Simulation summary

Within MACE-MPA-0 (machine-learned potential), PdSi2 (Pnnm) is found to have a bulk modulus B of 145 GPa.
Within MACE-MPA-0 (machine-learned potential), tetragonal Zr$_{4}$C$_{5}$ (I4/m) is found to have a bulk modulus B of 172 GPa.